DFT results

According to transition-state theory on r2SCAN+rVV10, the reaction Si-H* + ZrCl4 → Si-ZrCl3* + HCl (ligand exchange on a hydrogen-ended surface) on (111)-oriented silicon with H termination (1 H per surface Si) (lateral cell size 1.15 nm²) (remark: not checked against measurements) has a decadic logarithm of the rate of passage over the barrier (s⁻¹ per empty site) starting from gas at 1 Torr and 100 °C of -20.6, a decadic logarithm of the rate of passage over the barrier (s⁻¹ per empty site) starting from gas at 1 Torr and 200 °C of -15.9, a decadic logarithm of the rate of passage over the barrier (s⁻¹ per empty site) starting from gas at 1 Torr and 300 °C of -12.8, a decadic logarithm of the rate of passage over the barrier (s⁻¹ per empty site) starting from gas at 1 Torr and 400 °C of -10.6, a decadic logarithm of the unimolecular rate constant (s⁻¹) for reaction of the adsorbed complex at 100 °C of -13.7 and a decadic logarithm of the unimolecular rate constant (s⁻¹) for reaction of the adsorbed complex at 200 °C of -8.2.
According to transition-state theory on ωB97M-V//r2SCAN+rVV10 with a CCSD(T) cluster correction, the etch step (*O)3Si(OH) + HBr(g) → (*O)3SiBr + H2O(g) (HBr replacing OH) on a-SiO2, surface OH number density = 4.1 per nm² (initial d(Si–O) = 1.59, 1.61, 1.64, 1.65 Å at one Si site, 1.45 nm² supercell) (remark: r2SCAN+rVV10 missed its lab check on barriers; a lower path may exist; one patch of a glass that a learned potential made; one site of one small amorphous model; the surface is metastable, as it has a lower form) has a log10 of the rate in s⁻¹ at which a free site reacts over the barrier with the gas at 1 Torr, 25 °C of -17.0, a log10 of the rate in s⁻¹ at which a free site reacts over the barrier with the gas at 1 Torr, 250 °C of -8.6, a log10 of the rate in s⁻¹ at which a free site reacts over the barrier with the gas at 1 Torr, 600 °C of -4.0, a common logarithm of the elementary-step rate constant in s⁻¹ at 25 °C, referenced to the adsorbed state of -12.1, a common logarithm of the elementary-step rate constant in s⁻¹ at 250 °C, referenced to the adsorbed state of -1.3 and a common logarithm of the elementary-step rate constant in s⁻¹ at 600 °C, referenced to the adsorbed state of 4.4.